Computed values

Al<sub>3</sub>InP<sub>4</sub> (P-43m), neutral P self-interstitial (P<sub>i</sub>), 32-atom cell, from the pure elements by DFT-PBEsol → defect formation energy 3.17 eV
HfTiN2 (P4/mmm), (110) surface, 8.7 Å film by DFT-r2SCAN → work function 2.08 eV
AlGa<sub>2</sub>P<sub>3</sub> (Cmc2<sub>1</sub>), (100) surface plane, 5.8 Å film by MACE-MPA-0 (machine-learned potential) → surface energy 0.63 J/m²
4H-SiC (P63mc), (10-10) surface, 5.4 Å film, hydrogen-capped by DFT-PBEsol → calculated smallest direct gap 3.039 eV [measured: bulk SiC (cubic, F-43m): smallest direct gap = 6.0 eV (300 K)]